1. Ru2 W1 (P-3m1), cell parameters taken from WMo2: DFT (PBE) mean nearest-neighbor separation 2.681 Å, mean Ru-site bond distance (CN = 8) 2.788 Å
2. Ag1 Cl1 (Cmcm), cell parameters taken from InCl: rev-vdW-DF2 mean nearest-neighbor separation 2.552 Å, mean Ag-site bond distance (CN = 5) 3.003 Å
3. Hf2 S8 Sn1 Zr1, sheet: DFT (PBEsol) mean nearest-neighbor separation 2.528 Å, thickness d from the bottommost to the topmost atom 3.152 Å, lattice parameter along the a axis 3.613 Å, unit-cell parameter b 12.59 Å, mean Zr-site bond distance (CN = 6) 2.547 Å
4. ordered TiS0.5Se1.5 (P3m1), cell parameters taken from Mo2SSe3: PBE+D3(BJ) mean nearest-neighbor separation 2.477 Å, mean Ti-site bond distance (CN = 6) 2.491 Å
5. Ge1 O4 Ti1 (F-43m), cell parameters taken from SiGeO4: DFT (PBE) (remark: doubtful) mean nearest-neighbor separation 1.673 Å
6. Ru, under biaxial strain of -3.6% in the (11-20) plane, other dimensions fixed: DFT (PBEsol) mean nearest-neighbor separation 2.544 Å, shortest Ru–neighbor distance in the first coordination shell 2.544 Å, longest Ru–neighbour distance in the first coordination sphere 2.692 Å
7. Cd3 Cl5 I1, sheet: DFT (PBEsol) mean nearest-neighbor separation 2.663 Å, thickness d from the bottommost to the topmost atom 3.236 Å, lattice parameter along the a axis 6.721 Å, mean Cd-site bond distance (CN = 6) 2.685 Å
8. Li2HOI (Pnma), +1.8% shear strain between [100] and [010]: DFT (PBE) mean nearest-neighbor separation 1.711 Å, shortest H–neighbor distance in the first coordination shell 0.981 Å, longest H–neighbour distance in the first coordination sphere 0.981 Å
9. CuAu-I ordered In0.5Ga0.5As (P-4m2), under uniaxial strain of +3% in the [110] direction, other dimensions fixed: DFT (PBE) mean nearest-neighbor separation 2.583 Å, shortest In–neighbor distance in the first coordination shell 2.674 Å, longest In–neighbour distance in the first coordination sphere 2.674 Å
10. Ca5OS4 (I4/mmm), on the lattice of Pb5OS4: DFT (PBEsol) mean nearest-neighbor separation 2.695 Å, average distance from the Ca site to the atoms in its nearest-neighbour shell 2.849 Å
11. C7 Nb4 Ta3 (C2/m), cell parameters taken from Ta3Nb4N7: DFT (PBEsol) mean nearest-neighbor separation 2.175 Å, mean C-site bond distance (CN = 6) 2.191 Å
12. Ge1 Te2 (P42/mnm): DFT (PBE) mean nearest-neighbor separation 2.835 Å, lattice parameter along the a axis 6.699 Å, lattice parameter c 4.206 Å, mean Te-site bond distance (CN = 3) 2.835 Å
13. wurtzite CdS (P63mc), sheared by +2.25% between the [11-20] and [0001] axes: DFT (PBE) mean nearest-neighbor separation 2.566 Å, shortest Cd–neighbor distance in the first coordination shell 2.566 Å, longest Cd–neighbour distance in the first coordination sphere 2.574 Å
14. vacancy-ordered double perovskite Cs2SnI6, under biaxial strain of +1% in the (110) plane, other dimensions fixed: DFT (PBE) mean nearest-neighbor separation 3.212 Å, shortest I–neighbor distance in the first coordination shell 2.912 Å, longest I–neighbour distance in the first coordination sphere 2.915 Å
15. N3 Nb2 Ta1 (Cm), under uniaxial strain of +1.5% in the [010] direction, other dimensions fixed: DFT (PBEsol) mean nearest-neighbor separation 2.215 Å, shortest Ta–neighbor distance in the first coordination shell 2.206 Å, longest Ta–neighbour distance in the first coordination sphere 2.228 Å
16. ordered IrSi0.25Ge0.75 (Cm), cell parameters taken from Co4SiGe3: DFT (PBEsol) mean nearest-neighbor separation 2.321 Å, mean Ir-site bond distance (CN = 10) 2.462 Å
17. ZrMo5N6 (C2/m), +1.6% biaxial strain in the (001) plane, other dimensions held: DFT (r2SCAN) mean nearest-neighbor separation 2.180 Å, shortest N–neighbor distance in the first coordination shell 2.155 Å, longest N–neighbour distance in the first coordination sphere 2.310 Å
18. Ge2 Si2 Ti1 V1 (C2), sheared by +1.2% between the [010] and [100] axes: DFT (r2SCAN) mean nearest-neighbor separation 2.533 Å, shortest Si–neighbor distance in the first coordination shell 2.506 Å, longest Si–neighbour distance in the first coordination sphere 3.266 Å
19. Mo1 Se1 Te1, sheet, uniaxial strain of +1.5% parallel to the shortest primitive vector: DFT (PBE) mean nearest-neighbor separation 2.607 Å, thickness d from the bottommost to the topmost atom 3.464 Å, shortest Se–neighbor distance in the first coordination shell 2.554 Å, longest Se–neighbour distance in the first coordination sphere 2.566 Å, transverse in-plane strain ε_trans -0.343 %
20. Ba4 Bi3 K1 O1 (I4/mcm), cell parameters taken from KBa4Sb3O: DFT (PBE) mean nearest-neighbor separation 2.901 Å, average distance from the Bi site to the atoms in its nearest-neighbour shell 3.887 Å
21. SnGe2STe2 (Cm), +2% uniaxial strain along [010], other dimensions held: DFT (PBE) mean nearest-neighbor separation 2.727 Å, shortest Sn–neighbor distance in the first coordination shell 2.777 Å, longest Sn–neighbour distance in the first coordination sphere 3.397 Å
22. IrCo (R-3m), +1.6% uniaxial strain along [11-20], other dimensions held: DFT (PBE) (remark: not the ground state) mean nearest-neighbor separation 2.606 Å, shortest Co–neighbor distance in the first coordination shell 2.606 Å, longest Co–neighbour distance in the first coordination sphere 2.706 Å
23. Ga2 In6 S3 Se5 (P3m1), under uniaxial strain of +3% in the [1-100] direction, other dimensions fixed: PBE+D3(BJ) mean nearest-neighbor separation 2.581 Å, shortest Ga–neighbor distance in the first coordination shell 2.533 Å, longest Ga–neighbour distance in the first coordination sphere 2.638 Å
24. Pt1 Se4 Sn1, sheet, ε_biax = +0.75% in plane: DFT (PBEsol) mean nearest-neighbor separation 2.544 Å, thickness d from the bottommost to the topmost atom 2.975 Å, shortest Pt–neighbor distance in the first coordination shell 2.512 Å, longest Pt–neighbour distance in the first coordination sphere 2.515 Å